Calculated properties

At the HSE06 level, a neutral Br monovacancy (V$_{\mathrm{Br}}$) (site 1 of 2) in orthorhombic WCl$_2$Br$_2$ (Immm, No. 71) (30-atom supercell) (remark: doubtful) shows a calculated widest band gap in the vicinity of the Fermi level of 0.709 eV, a net spin magnetisation per cell of 1 μ_B and a highest spin magnetic moment among all atomic sites of 0.128 μ_B. At the LDA level, orthorhombic MnFe$_4$Ni(010) (Amm2, No. 38) (5.7 Å thick film) shows a net magnetic moment μ of 2.1 Bohr magnetons per atom. At the PBEsol+D3(BJ) level, a Ge substitutional on Al (Ge$_{\mathrm{Al}}$) in orthorhombic InGaAlSb$_3$ (Amm2, No. 38) (1/4 substitution) shows an average DOS within approximately ±0.4 eV of the Fermi level of 0.379 states/eV per atom. According to PBEsol, tetragonal FePt$_2$ (I4/mmm, No. 139) has an a-axis length of 2.721 Å, a cell length c of 11.30 Å, a mass density of 17.71 g/cc, an average nearest-neighbor distance of 2.620 Å and a shortest interatomic distance of 2.620 Å. At the HSE06 level, a substitutional In impurity (In$_{\mathrm{Au}}$) in face-centered cubic Au (1/27 substitution) (remark: doubtful) shows an average DOS within approximately ±0.4 eV of the Fermi level of 0.293 states/eV per atom. At the rVV10 level, a 2D sheet of trigonal SbTeBr (P3m1, No. 156) (2L) shows a directional harmonic mean hole mass ⟨1/m$_h$*⟩⁻¹ of 0.938 m_0. According to r²SCAN, Sr2MnCu3As4 (P-4m2) (remark: not the ground state) has an average DOS within approximately ±0.4 eV of the Fermi level of 0.208 states/eV per atom, a spin polarization near the Fermi level of 17.00 % and a highest spin magnetic moment among all atomic sites of 4.248 μ_B. According to PBEsol, hexagonal Mn$_2$Fe$_5$Co (P$\bar{6}$m2, No. 187) (remark: doubtful) has a highest spin magnetic moment among all atomic sites of 0.185 μ_B. At the optPBE-vdW level, the (100) surface of Ti4CoCu3 (I4mm) (10.7 Å film) shows a work function Φ of 4.4 eV. According to LDA, monoclinic Ca$_4$IrZn(001) (C2/c, No. 15) (11.0 Å thick film) has a work function Φ of 2.0 eV. According to r²SCAN+rVV10, a neutral Cr monovacancy (V$_{\mathrm{Cr}}$) in cubic ZnCr$_2$Te$_4$ (Fd$\bar{3}$m, No. 227) (28-atom supercell) has an average DOS within approximately ±0.4 eV of the Fermi level of 0.315 states/eV per atom, a spin polarization near the Fermi level of 30.95 %, a net spin magnetisation per cell of 18.89 μ_B and a highest spin magnetic moment among all atomic sites of 3.292 μ_B. At the HISS level, Cu5Au3In (Imm2) shows an average DOS within approximately ±0.4 eV of the Fermi level of 0.239 states/eV per atom and an energy of mixing ΔE$_{mix}$ (reference states: Cu$_8$In and Au$_8$In, both in space group I4/mmm) of -53.30 meV/atom.